Compound; Space group; Case; Functional; Mean outward shift of the defect site's first shell of neighbours [Å]; Largest shift of a host atom [Å]
Fe5 Pd1 Pt4; C2/m; neutral Pd-on-Pt antisite defect (Pd_Pt) (next to 8 Fe and 4 Pt), 30-atom cell; PBEsol; 0.000; 0.019
Ca2AuCu3Ge4; P-4m2; neutral Ca vacancy, 30-atom cell; r2SCAN; -0.016; 0.060
Cl6 Na2 Pb1 Sr1; R3; neutral Na vacancy (V_Na) (site 1 of 2), 40-atom cell; r2SCAN; 0.112; 0.199
Al7 As2 P4 Sb1; R3m; neutral As-on-Al antisite defect (As_Al) (site 7 of 7), 56-atom cell; r2SCAN; 0.137; 0.169
Ga2 Ni1 Rh1 Sr1; I4̄m2; neutral Sr-on-Rh antisite defect (Sr_Rh), 25-atom cell; r2SCAN; 0.312; 0.317
Rb2CuF5; P4/mmm; neutral Cu vacancy, 32-atom cell; r2SCAN; 0.995; 1.474
Al1 Cr3 Mn2 S8; R3̄m; neutral Mn-on-Cr antisite defect (Mn_Cr), 28-atom cell; r2SCAN; 0.030; 0.076
Be1 S2 Zn1; I4̄2d; neutral Zn vacancy (V_Zn), 32-atom cell; r2SCAN; 0.159; 0.167
Hf2Ti4In3; C2/m; neutral In-on-Ti antisite (next to 2 Hf, 4 In and 6 Ti), 27-atom cell; r2SCAN; 0.056; 0.104
O5 Sr1 V2; P2₁/m; neutral O vacancy (Vac_O) (next to 1 V), 32-atom cell; r2SCAN; 0.310; 0.311
Pt3 Ti5; P4̄m2; neutral Pt vacancy (V_Pt) (14-fold site), 32-atom cell; r2SCAN; -0.016; 0.141
Hg1 P2; P3̄m1; neutral P vacancy (V_P), 27-atom cell; rVV10; 0.134; 0.320
Au3 Ga4 Sr2 Zn1; P4̄m2; neutral Au-on-Zn antisite defect (Au_Zn), 40-atom cell; r2SCAN; 0.011; 0.049
C4 Sc2 Ta3; C2/m; neutral Sc vacancy (V_Sc), 27-atom cell; r2SCAN; 0.061; 0.090
ordered Hf₀.₅Zr₀.₂₅Ti₀.₂₅O₂; P4̄2m; neutral Hf vacancy (V_Hf), 24-atom cell; r2SCAN; 0.278; 0.336
Co5NiAgCu; P2; neutral Ni vacancy, 32-atom cell; r2SCAN; -0.009; 0.180
Al1 C2 Nb4 Zn1; P6̄m2; neutral Zn-on-C antisite defect (Zn_C), 32-atom cell; r2SCAN; 0.189; 0.220
Ba2Cu2SSe2; C2/m; neutral S-on-Se antisite, 28-atom cell; HSE06; -0.111; 0.132
Ag14 Ga1 Ge1; Amm2; neutral Ag vacancy (V_Ag) (site 3 of 7), 32-atom cell; r2SCAN; -0.037; 0.067
Hg1 Mn1 O3; R3̄; neutral Mn-on-Hg antisite defect (Mn_Hg), 30-atom cell; r2SCAN; -0.131; 0.167
Cd1 I4 S8 Sb6; P1̄; neutral Sb vacancy (V_Sb) (site 3 of 3), 38-atom cell; PBEsol; 0.273; 0.745
C6 Nb2 Ta3 V1; C2/m; neutral Nb vacancy (Vac_Nb), 36-atom cell; r2SCAN; 0.025; 0.167
Al3 C3 Hf4 Nb2; C2/c; neutral C-on-Al antisite defect (C_Al) (site 1 of 2), 24-atom cell; r2SCAN; -0.050; 0.175
La1 Rh1 Zn11; P1̄; neutral Zn vacancy (V_Zn) (next to 2 Rh and 8 Zn), 26-atom cell; r2SCAN; -0.069; 0.155
Ag2 Al3 Cu2; R3m; neutral Ag vacancy (V_Ag) (next to 9 Ag and 3 Cu), 28-atom cell; r2SCAN; -0.021; 0.057
WMo3SSe7; P3m1; neutral Se vacancy (site 2 of 7), 36-atom cell; r2SCAN+rVV10; -0.088; 0.096
Ag3 La1 Zn2; P6/mmm; neutral Zn vacancy (V_Zn), 36-atom cell; r2SCAN; -0.050; 0.119
Ge2 Sb1 Zr5; Fmmm; neutral Sb-on-Ge antisite defect (Sb_Ge), 32-atom cell; r2SCAN; 0.069; 0.119
neptunium hexaboride; P4/mmm; neutral B vacancy (V_B) (site 2 of 2), 28-atom cell; PBEsol; -0.339; 0.775
Cl6 Nb1 Rb2; Fm3̄m; neutral Nb vacancy (V_Nb), 36-atom cell; r2SCAN; 0.341; 0.499
silver gallium telluride; R3m; neutral Te vacancy (V_Te) (next to 1 Ag and 3 Ga), 28-atom cell; r2SCAN; -0.290; 0.532
Fe2Ir9Ni; P4/mmm; neutral Ni vacancy, 48-atom cell; r2SCAN; -0.048; 0.074